crystal, space group, system, measured, theory, remark, surface energy [J/m^2]
orthorhombic MgSiN2(010) slab, -, 13.0-Å-thick slab, -, PET-OMat-S+D3(BJ) (machine-learned potential), -, 2.4
baddeleyite-type TaNO(001) slab, -, 10.2-Å-thick slab, -, rSCAN, doubtful: it includes the strain energy of another functional's geometry, 1.8
TiGeO4(010) slab, "Cmmm, no. 65", 9.6-Å-thick slab, -, r2SCAN, -, 1.3
ordered Ta0.5Nb0.5C(11-20) slab, "P-6m2, no. 187", 7.6-Å-thick slab, -, PBEsol, -, 2.8
Ti2WSi6(001) slab, "C222, no. 21", 19.4-Å-thick slab, -, r2SCAN, doubtful: it includes the strain energy of another functional's geometry, 2.1
wurtzite CuCl, P63mc, "(10-10) surface, 9.9 Å film", -, PBE, "doubtful: the cells may differ in a second way, such as a distortion that only some of them made, so their differences needn't come from the stated change", -0.1
C14 HfOs2(10-10) slab, -, 9.0-Å-thick slab, -, PET-OMat-S (machine-learned potential), -, 2.6
CeNi2GaAs(100) slab, "I4mm, no. 107", 8.1-Å-thick slab, -, MACE-MPA-0 (machine-learned potential), -, 1.1
Cu3In2AlO6(100) slab, "C2/m, no. 12", 21.1-Å-thick slab, -, SevenNet-0 (machine-learned potential), -, 1.5
ordered PtGe0.5Si0.5(010) slab, "Pmc21, no. 26", 6.1-Å-thick slab, -, PET-OMAD-S (machine-learned potential), -, 1.8
HfZrTiN3, Imm2, "(010) surface, 8.9 Å film", -, r2SCAN+SOC, doubtful: it includes the strain energy of another functional's geometry, 1.6
CdZnSSe, P3m1, "(11-20) surface, 4.1 Å film", -, PBEsol, doubtful: it includes the strain energy of another functional's geometry, 0.2
LuZrAu4(100) slab, "C2/m, no. 12", 17.8-Å-thick slab, -, PET-MAD-S 1.6 (machine-learned potential), -, 1.5
Cs2O(11-20) slab, "R-3m, no. 166", 8.5-Å-thick slab, -, AM05, -, 0.2
SrCu2Ga, R-3m, "(11-20) surface, 8.5 Å film", -, r2SCAN, doubtful: it includes the strain energy of another functional's geometry, 1.0
ordered NiGe0.5Si0.5(001) slab, "P21, no. 4", 4.6-Å-thick slab, -, PET-OMat-S (machine-learned potential), -, 0.6
L10 MnGa(110) slab, "P4/mmm, no. 123", 15.3-Å-thick slab, -, PBEsol, doubtful: it includes the strain energy of another functional's geometry, 1.8
dhcp Al(0001) slab, "P63/mmc, no. 194", 16.6-Å-thick slab, Al (Fm-3m): mean surface energy 0.98 J/m², PBE, -, 0.8
BAlP2(11-20) slab, "R3m, no. 160", 8.8-Å-thick slab, -, revTPSS, doubtful: it includes the strain energy of another functional's geometry, 0.7
AgAu2(010) slab, "Immm, no. 71", 10.2-Å-thick slab, -, PBE, doubtful: it includes the strain energy of another functional's geometry, 0.8
TaSiAs(100) slab, "P4/nmm, no. 129", 8.7-Å-thick slab, -, PBE, doubtful: it includes the strain energy of another functional's geometry, 2.0
MnFePdNi(100) slab, "Ama2, no. 40", 4.3-Å-thick slab, -, PET-OMat-S (machine-learned potential), -, 1.6
ordered PdTe0.5S1.5(001) slab, "P21, no. 4", 18.6-Å-thick slab, -, PBE, "doubtful: the cells may differ in a second way, such as a distortion that only some of them made, so their differences needn't come from the stated change", -0.4
VNbC2(10-10) slab, "R-3m, no. 166", 5.3-Å-thick slab, -, PBE, -, 3.1